DFT results

Task: estimate the HSE06 hybrid DFT result for NaMn₂AlO₆ [C2/m].
Answer: calculated band-gap energy 4.13 eV